Calculated properties

gas-phase reaction SiMe3(OPh) → SiMe3 + OPh
functional: a collision-limit estimate on ωB97M-V//PBE0-D3(BJ)
remark: not checked against measurements
log₁₀ of the upper-bound high-pressure-limit rate coefficient in s⁻¹ at 200 °C: -27.9
log₁₀ of the upper-bound high-pressure-limit rate coefficient in s⁻¹ at 300 °C: -19.6
log₁₀ of the upper-bound high-pressure-limit rate coefficient in s⁻¹ at 400 °C: -13.8